Simulation summary

Cl5 I1 Pb1 Sn1 Tl2 (Pmmm), constrained to the Cs2PbSnICl5 lattice by PBE -> average nearest-neighbor distance 3.062 Å, average distance from the Tl site to its 12 nearest neighbors 4.131 Å
TaNbP2 (C2), C2 order by LDA (remark: doubtful: it includes the strain energy of another functional's geometry) -> configurational energy relative to the ordered Pc structure containing 38% unlike pairs -0.167 meV/atom
O6 Se1 Sn3 (P-1), +0.8% biaxial strain parallel to (001) by rev-vdW-DF2 -> E_strained − E_unstrained 0.257 meV/atom, mean in-plane stress (negative in compression) 0.436 GPa
Al4 B1 N6 Sc1 (P3m1), P = 3 GPa by PBEsol -> calculated direct band gap 2.365 eV